Na2Al2Si3O10·2H2O (Fdd2) by r²SCAN -> elastic constant C11 78.2 GPa, elastic constant C12 28.3 GPa, elastic constant C13 37.3 GPa, elastic constant C22 80.0 GPa, elastic constant C23 36.7 GPa, elastic constant C33 142 GPa
ZnSiP (C2/m, #12) by r²SCAN -> elastic constant C44 12.9 GPa, elastic constant C55 33.8 GPa, elastic constant C66 58.4 GPa, elastic constant C15 5.6 GPa, elastic constant C25 -6.0 GPa, elastic constant C35 0.3 GPa
BaIn2As2 (P21/m) by r2SCAN+rVV10 -> elastic constant C46 1.6 GPa
Nb4InSiC2 (P-6m2) by r²SCAN -> elastic constant C11 283 GPa, elastic constant C12 98.2 GPa, elastic constant C13 164 GPa, elastic constant C33 277 GPa, elastic constant C44 142 GPa
Y3Mg3RhCuGa (P-6) by r²SCAN -> elastic constant C11 98.5 GPa, elastic constant C12 40.7 GPa, elastic constant C13 61.3 GPa, elastic constant C33 94.7 GPa, elastic constant C44 45.5 GPa
Mn2Co4GaGe (R-3m) by r²SCAN -> elastic constant C11 377 GPa, elastic constant C12 131 GPa, elastic constant C13 101 GPa, elastic constant C33 408 GPa, elastic constant C44 93.3 GPa, elastic constant C14 -41.6 GPa
Ag3PdF8 (R-3m, #166) by r²SCAN -> elastic constant C11 113 GPa, elastic constant C12 75.3 GPa, elastic constant C13 43.4 GPa, elastic constant C33 95.9 GPa, elastic constant C44 11.3 GPa, elastic constant C14 5.0 GPa
K2Zn(H2P2O7)2·2H2O (P-1, #2) by r²SCAN -> elastic constant C44 12.2 GPa, elastic constant C55 8.2 GPa, elastic constant C66 9.4 GPa, elastic constant C14 0.3 GPa, elastic constant C15 2.6 GPa, elastic constant C16 6.3 GPa